- CrP4 (space group C2/c, No. 15): LAK formation energy -0.24 eV/atom
- C15 HfZn2: PBE0 formation energy -0.23 eV/atom
- BaZnOS (space group Cmcm, No. 63): PBE formation energy -1.80 eV/atom
- infinite-layer LaNiO2: r²SCAN+D3 formation energy -2.48 eV/atom
- CsYCdSe3 (space group Cmcm, No. 63): PBEsol formation energy -1.38 eV/atom
- Cs2AgF4 (space group Cmce): r²SCAN-L formation energy -2.24 eV/atom
- chalcopyrite CdSnP2 (space group I-42d): PBE+D3 formation energy -0.07 eV/atom; vs measured: formation enthalpy = -89.8 kJ/mol
- type-I clathrate Ba4Cu3Ge20: B3LYP formation energy -0.26 eV/atom
- RbAuI3 (space group C2/m, No. 12): HSEsol formation energy -0.74 eV/atom
- A15 V3Sn: vdW-DF2 formation energy 0.12 eV/atom; vs measured: formation enthalpy = -66.9 kJ/mol (cubic, 298 K)
- BaGa2Si2O8 (space group C2/c, No. 15): HSE06+D3 formation energy -2.71 eV/atom
- cubic RbCaF3: MS2 formation energy -3.43 eV/atom